Computed values

Crystal & Space group & Theory & Mean distance between the I site and its first-shell neighbors [angstrom] \\
\hline
Ta$_2$N$_2$PI & No. 7 & PBE+D3(BJ) & 2.815 \\
BiSbI & No. 8 & PBE+D3(BJ) & 2.967 \\